Calculations on Hf on Ga's site next to Li on Ga's site in β-Ga2O3 (C2/m) (charge +1, spin 1, on the Ga site with 4 O at a mean 1.84 Å and the Ga site with 6 O at a mean 2.00 Å, about C1 symmetry) with PBEsol on HSE06 geometries yield a total net spin on gallium atoms of -0.03 electrons, a total net spin on hafnium atoms of 0.00 electrons, a total net spin on lithium atoms of -0.01 electrons and a total net spin on oxygen atoms of 2.04 electrons. Calculations on interstitial Ir in wurtzite GaN (P63mc) (charge 0, spin 1/2, about Cs symmetry) with DD-PBE0 on HSE06 geometries yield a total net spin on gallium atoms of 0.03 electrons, a total net spin on iridium atoms of 0.50 electrons and a total net spin on nitrogen atoms of 0.47 electrons. With r2SCAN on HSE06 geometries, we obtain for the H–vacancy complex (H_i–V_Ga) in zinc-blende gallium phosphide (F-43m) (charge 0, spin 1, about C3v symmetry) a total net spin on gallium atoms of 0.14 electrons, a total net spin on hydrogen atoms of 0.04 electrons and a total net spin on phosphorus atoms of 1.82 electrons. With DD-PBE0 on HSE06 geometries, we obtain for a Ga substitutional on Zr (GaZr) in monoclinic zirconium dioxide (P21/c) (charge +2, spin 3/2, about C1 symmetry) (remark: a lower, rearranged state exists) a total net spin on gallium atoms of -0.01 electrons, a total net spin on oxygen atoms of 3.11 electrons and a total net spin on zirconium atoms of -0.10 electrons. Calculations on the Si–Ga complex (SiHf–GaHf) in ordered Hf0.5Zr0.5O2 (Pc) (polar orthorhombic phase, Hf and Zr in alternate (001) planes, charge 0, spin 1/2, about C1 symmetry) with r2SCAN on HSE06 geometries (remark: a lower, rearranged state exists) yield a total net spin on gallium atoms of 0.00 electrons, a total net spin on hafnium atoms of 0.00 electrons, a total net spin on oxygen atoms of 1.02 electrons, a total net spin on silicon atoms of -0.01 electrons and a total net spin on zirconium atoms of -0.01 electrons. With DD-PBE0 on HSE06 geometries, we obtain for W on In's site next to a vacancy of Zn in InGaZnO4 (P2/m) (Ga and Zn ordered in rows, charge 0, spin 1/2, on the In site with 6 O at a mean 2.19 Å, about C1 symmetry) (remark: sensitive to the k-mesh) a total net spin on gallium atoms of 0.01 electrons, a total net spin on indium atoms of 0.04 electrons, a total net spin on oxygen atoms of 0.19 electrons, a total net spin on tungsten atoms of 0.76 electrons and a total net spin on zinc atoms of 0.01 electrons. With PBEsol on HSE06 geometries, we obtain for the Mn–Ga complex (Mn_i–Ga_Si) in diamond cubic silicon (Fd-3m) (charge 0, spin 2, about Cs symmetry) a total net spin on gallium atoms of 0.08 electrons, a total net spin on manganese atoms of 3.17 electrons and a total net spin on silicon atoms of 0.75 electrons.